Calculations on Mg₂ZnWO₆ (space group R3, rhombohedral) with r2SCAN yield a net magnetization of 0.00 Bohr magnetons per atom. With r2SCAN, we obtain for Na₂CoP (space group P4/nmm, tetragonal) a volume of 22.4 Å3/atom. Calculations on Ca₃MoO₅ (space group P1, triclinic) with r2SCAN+U yield an E_f of -2.85 eV/atom. With r2SCAN, we obtain for CrGeO₄ (space group I4₁md, tetragonal) a volume of 9.4 Å3/atom. With PBEsol+DMFT at 600 K with a fixed double counting, we obtain for LuCo₄As₂ (space group P4₂/mnm, tetragonal) (double counting: fixed, kelvin: 600) a magnetic-ion PDOS normalized to the total DOS at the poorer DMFT gap edge (0 when the gap is absent or determined by a wide band) of 0.0 %. With HSE06, we obtain for TlSbF6 (space group C2) a calculated band gap of 5.47 eV. With r2SCAN+rVV10 with independent particles and HSE06's gap, at 589 nm, we obtain for Hg₂BrCl (space group I4mm, tetragonal) (gap: HSE06, wavelength: 589, thickness: 500) a n at 589 nm (for ħω < direct Eg) of 2.46 and a birefringence Δn at 589 nm for a photon energy below the direct gap of 0.730. With r2SCAN, we obtain for La5IrPb3 (space group P63/mcm) a density of 8.48 g cm⁻³, an E_hull (compound itself excluded from the hull) of 7 meV per atom, an E_coh of 4.74 eV/atom and a DOS at EF of 0.25 per eV per atom. Calculations on ScAlCO (space group R3̄m, rhombohedral) with HSE06 yield a calculated band gap of 1.18 eV. With HSEsol, we obtain for Mg₃CdS₄ (space group Pm, monoclinic) an E_f of -1.37 eV/atom. Calculations on Cd₄Ga₃Al₅S₁₆ (space group R3̄m, rhombohedral) with r2SCANh yield a calculated band gap of 2.87 eV. Calculations on Ca₂RuH₄ (space group Cmcm, orthorhombic) with an optimally tuned hybrid (PBE-based) yield a tuned fraction of short-range exact exchange of 12.4 % and a WF spread Ω for the orbital used to tune the hybrid of 5.86 Å².